DFT results

The (010) surface of Sr2PdO3 [Immm] (7.9 Å film) was studied in r2SCAN meta-GGA, where its electron affinity equals 3.0 eV.
CoNiCu(11-20) surface [P3m1] (6.2 Å film) was studied in DFT (PBEsol), where its work function equals 4.6 eV.